Calculated properties

r2SCAN meta-GGA gives Bi2W2O9 in Pbcn a bulk modulus of 68 GPa.

r2SCAN meta-GGA predicts that Nb₂Sr₂O₇ in C2/m, No. 12 has an electronic permittivity of 3.22, a lowest optical vibration at Γ of 87 cm⁻¹ and a highest vibration at Γ, with the longitudinal shift of 898 cm⁻¹.

DFT (PBEsol) gives Sn₃Ti₁₀Sb₃ in P6̄2m, No. 189 a density of 6.77 g/cm³, an energy above competing phases of 16 meV/atom and a states at Fermi level of 1.01 per eV per atom.

r2SCAN+rVV10 predicts that ZnMg₂S₃ in Cmc2₁, No. 36 has a net moment of 0.00 μB/atom.